Computed values

When the reaction NH2* + butanal → N=C4H8* + H2O on AlN(0001) with 75% of the surface Al atoms bearing NH2 and 25% bearing NH3 (1.00 nm² of surface per supercell) is calculated with optB88-vdW//r2SCAN+rVV10 (remark: r2SCAN+rVV10 missed its lab check on barriers; a higher saddle may lie on the way; a lower path may exist; a lower, reacted state exists; other bonds change too; the polar slab has an unscreened field), the energy barrier with respect to the adsorbed state is 2.17 eV.
When the reaction RuCp2 → C10H9Ru* + H* (by C-H scission, on the surface's metal atoms; RuCp2 = bis(cyclopentadienyl)ruthenium) at a full inhibitor layer of butylphosphonic acid (bound by BuPO3H2 → PC4H10O3* + ½ H2; 5.6 per nm²) on clean TiN (100) facet (1.78 nm² of surface per supercell) is calculated with r2SCAN+rVV10 (remark: not checked against measurements; a surface atom is drawn up, over an unknown barrier; from a constrained structure, not a true saddle; its electronic state is in doubt), the apparent barrier (transition state vs. separated reactants) is 10.56 eV, the energy barrier with respect to the adsorbed state is 11.01 eV and the transition-state energy difference between the inhibited and uninhibited surfaces (inhibited − uninhibited, each at its best site) is 9.82 eV.
When the process e⁻ + Ti(OH)4 → Ti(OH)3⁻ + OH (DEA, gas phase) is calculated with CCSD(T)//ωB97X-D3(BJ) (remark: not checked against measurements), the thermochemical reaction threshold ΔE(0 K) is 4.27 eV.
We ran PBE0-D3(BJ)//ωB97X-D3(BJ) on the gas-phase protolysis Ru(EtCp)(dmpd) + HCl → Ru(EtCp)Cl + Hdmpd (Hdmpd: 2,4-dimethyl-1,3-pentadiene, dmpd: 2,4-dimethylpentadienyl) (remark: the same calculation in ωB97M-V missed its lab check on activation energies) and found that its 298 K enthalpy of the transition structure for elementary step 2 of 2 on the singlet PES relative to infinitely separated reactants is 45.9 kJ mol⁻¹.
When the gas-phase dissociation GaH(OH)2⁻ → GaH(OH) + OH⁻ is calculated with ωB97M-V//ωB97X-D3(BJ) (remark: not checked against measurements), the D(0 K) is 2.95 eV.
When the reaction WBr5* + SiI3* → WBr4* + SiBrI3* on the Si-terminated tetragonal WSi2(112) surface is calculated with r2SCAN+rVV10//rev-vdW-DF2 (remark: the same calculation in rev-vdW-DF2 missed its lab check; only an estimate, as no saddle converged), the activation barrier from reactants adsorbed at infinite separation is 1.13 eV.
We ran RPBE//rev-vdW-DF2 on the surface reaction RuH2(PF3)4_ads + H_ads → RuH(PF3)4_ads + H2_ads on Ru/Si-terminated CsCl-structure RuSi(110) (remark: this method puts whole depositions too far uphill) and found that its ΔEr (each adsorbed species calculated separately) is -0.01 eV.
When Sc-terminated ScSi(010) with one Si atom 0.4 Å below the surface replaced by I (axes c < a < b, I relaxes off the site) is calculated with rev-vdW-DF2 (remark: run without spin, though it may be magnetic), the Δz of I from the topmost clean-surface atoms (positive outward) is 1.70 angstrom, the I offset from the lattice site is 2.09 angstrom, the shortest d(I–Sc) is 3.15 angstrom, the q_Bader(I) is -0.79 e and the max. host atom displacement is 0.09 angstrom.
When CHCCHC on Ru(10-15) is calculated with rev-vdW-DF2, the shortest interfacial C–Ru bond, adsorbate C to surface Ru is 2.00 angstrom, the longest C–C bond in the adsorbed species is 1.45 angstrom and the longest intra-adsorbate C-H bond length is 1.11 angstrom.
When the etch step (*NH)(*O)SiF2 + H2O(g) → (*NH)SiF2(OH) + *OH (H2O breaking the Si-O back bond; once the site has reacted with 1 HF) on amorphous Si2N2O surface bearing 1.7 NH2 groups, 3.4 OH groups and 3.4 NH groups per square nanometer (at the Si that starts bonded to F at 1.58, F at 1.60, O at 1.62 and N at 1.68 Å, whose 1.62 Å bond breaks, 1.18 nm² cell) is calculated with r2SCAN+rVV10 (remark: one patch of a glass that a learned potential made; one site of one small amorphous model; the surface is metastable, as it has a lower form), the Si-O distance at the transition state (a bond that the reaction forms) is 1.71 Å, the O-H distance at the transition state (a bond that the reaction forms) is 1.31 Å, the scissile O–H bond length in the transition structure is 1.15 angstrom, the scissile Si–O bond length in the transition structure is 2.01 angstrom and the lower bound for the imaginary wavenumber at the transition state is 1063 cm^-1.
When the reaction Ta((CH3)3CNH)N* → TaN* + (CH3)3CNH* on N-terminated ε-TaN(10-11) is calculated with harmonic transition-state theory on optB88-vdW//rev-vdW-DF2 (remark: the same calculation in rev-vdW-DF2 missed its lab check on barriers; an earlier saddle may be higher), the log10 kf(200 °C) in s⁻¹ is 4.9, the log10 kf(300 °C) in s⁻¹ is 6.4, the log10 kf(400 °C) in s⁻¹ is 7.5 and the log10 of the site-normalized backward rate constant in s⁻¹ at unit coverages, 300 °C is 5.0.
When an isolated pair of neutral Zn and Pt atoms (lowest electronic state found, relative to the separate atoms) is calculated with scalar-relativistic r2SCAN (remark: not checked against measurements), the V(r = 0.35 Å) is 8143.4 eV, the V(r = 0.4 Å) is 5540.4 eV, the V(r = 0.45 Å) is 3901.8 eV, the V(r = 0.5 Å) is 2804.9 eV, the V(r = 0.6 Å) is 1471.9 eV and the V(r = 0.7 Å) is 805.1 eV.
When an O atom (bonded to 3 In and 1 Zn; 2.37 Å from the defect) at an O vacancy holding one H (charge -1; as H on metal; the missing O was bonded to 3 In and 1 Zn; nearest metals In at 1.7 Å, In at 2.3 Å, In at 2.5 Å, In at 2.5 Å and Zn at 3.5 Å) in amorphous indium zinc oxide with an atomic In:Zn ratio of 1:1 is calculated with DFT-r2SCAN (remark: such values missed their lab check; a learned potential made the glass; it may ionize in a larger cell; metals trap two of the electrons, and in HSE06 such forms are almost never as stable as charge +1), the ¹⁷O quadrupolar coupling constant C_Q is -2.63 MHz and the quadrupolar asymmetry is 0.75.
When gaseous IrH (name: iridium monohydride) is calculated with ωB97M-V//ωB97X-D3(BJ), the Ir 6s character of the excess-electron orbital in the relaxed anion is 65 %, the Ir 5d character of the excess-electron orbital in the relaxed anion is 29 %, the contribution from outside the free atoms' occupied shells to the extra electron's orbital in the optimised anion is 6 % and the RMS radius of the excess-electron orbital in the relaxed anion is 2.0 angstrom.
When an Ga atom dissolved interstitially in amorphous Si2N2O (charge state +3, EF at midgap, averaged over the lowest-energy site of each cell) is calculated with PBEsol on r2SCAN geometries (remark: not checked against measurements; a learned potential made the glass; the guest binds to a flaw of the glass in some cells), the E_sol vs. bulk Ga is 4.53 eV and the solution energy (atomic Ga reference) is 1.46 eV.
We ran ωB97X-D3(BJ) on the reactant adduct in the vapor-phase ligand-exchange step Ta(CH3)3Cl2 + Si2H6 → TaH(CH3)2Cl2 + CH3SiH2SiH3 (singlet state) and found that its Ta–C distance (bond broken in the reaction) is 2.14 angstrom, its Mayer bond order for the tantalum–carbon bond that undergoes cleavage in the reaction is 1.10, its Si–H distance (bond broken in the reaction) is 1.49 angstrom, its Mayer bond order for the silicon–hydrogen bond that undergoes cleavage in the reaction is 0.91, its tantalum–hydrogen distance for the bond that the reaction forms is 3.16 angstrom and its Mayer bond order of the new Ta–H bond made by the reaction is 0.04.
When AlMe3 adsorbed on bare GaAs(110) (coverage 0.74 per nm², intact) is calculated with ωB97M-V//r2SCAN+rVV10 (remark: the same calculation in r2SCAN+rVV10 missed its lab check), the ΔE_ads relative to ½ Al2(CH3)6(g) is -0.74 eV.
We ran a collision-limit estimate on PBE0-D3(BJ) with Lindemann falloff on the gas-phase reaction Ir(Me-amd)(CO)2 → Ir(Me-amd)(CO) + CO (Me-amd: N,N'-dimethylacetamidinate) (remark: not checked against measurements) and found that its log10 of an upper bound on the rate constant in s⁻¹ at 300 °C, in 100 Pa of N2 is -8.5.
We ran a collision-limit estimate on PBE0-D3(BJ) on the gas-phase reaction Ti(NH2)(NMe2)3 → Ti(NMe2)3 + NH2 (remark: not checked against measurements) and found that its upper-bound log10 k(p→∞) at 200 °C, with k in s⁻¹ is -22.4, its upper-bound log10 k(p→∞) at 300 °C, with k in s⁻¹ is -15.5 and its upper-bound log10 k(p→∞) at 400 °C, with k in s⁻¹ is -10.6.
When polar orthorhombic (Pca21) Hf0.5Zr0.5O2 with Mg on 3.12% of the cation sites and compensating vacancies on 1.56% of the O sites ((001) film at -3% biaxial strain, one quasi-random Zr16Hf15MgO63 cell, uniform polarization reversal with oxygen crossing the cation planes, through Pbcm) is calculated with r2SCAN+rVV10 (remark: this method missed its lab check; real films switch at far lower fields), the forward-switching intrinsic Ec, from the steepest gradient of the energy–polarization path is 17.0 MV/cm and the homogeneous-switching coercive field from the path's steepest slope, backward is 17.7 MV/cm.
When the dissociation of adsorbed Mo(NH2)(CO) into adsorbed Mo(NH)(CO) and H on Mo/N-terminated β-Mo2N(001) is calculated with harmonic transition-state theory on RPBE//rev-vdW-DF2, the log10 kf(200 °C) in s⁻¹ is -1.9, the log10 kf(300 °C) in s⁻¹ is 0.7, the log10 kf(400 °C) in s⁻¹ is 2.6 and the log10 of the site-normalized backward rate constant in s⁻¹ at unit coverages, 300 °C is 1.4.
When a surface Zr atom (bonded to 6 O, and to O of the adsorbate; 1.8 Å below the adsorbate-free surface's top heavy atom) beside reacted MeSO3H (split into CH3O3S (on Zr) and H (on O)) on hydroxylated m-ZrO2(-111) slab with 4.5 bridge-bonded OH per nm² of surface (surface coverage 0.75 nm⁻²) is calculated with r2SCAN on r2SCAN+rVV10 geometries (remark: other products may be lower), the ground-state partial charge on Zr from Bader analysis is 2.65 e and the final-state partial charge on Zr from Bader analysis, including the charge of the core hole is 2.70 e.
When the gas-phase reaction BiMe2Cl → BiMe2 + Cl is calculated with PBE0-D3(BJ), the initial-state Bi-Cl bond length for the ligand that is lost is 2.463 angstrom, the summed Wiberg-Mayer bond order to the departing ligand is 0.79, the relaxed bond force constant k_relaxed for the bond that dissociates is 182 N/m, the atoms-in-molecules (AIM) charge on the leaving ligand in the reactant is -0.58 e and the non-ZPE-corrected dissociation energy to fragments in their unrelaxed geometries is 344 kJ mol⁻¹.
We ran rev-vdW-DF2//r2SCAN+rVV10 on the reaction [C2H3O2]* + Zr(NMe2)4 → NMe2* + [C2H3O2]Zr(NMe2)3* (Zr(NMe2)4 = tetrakis(dimethylamido)zirconium) at a full inhibitor layer of acetic acid (bound by AcOH → C2H3O2* + ½ H2; 7.4 per nm²), less one molecule per cell, on bare tungsten(110) (1.48 nm² of surface per supercell) (remark: not checked against measurements; from a constrained structure, not a true saddle) and found that its apparent barrier (transition state vs. separated reactants) is 4.83 eV and its energy barrier with respect to the adsorbed state is 5.28 eV.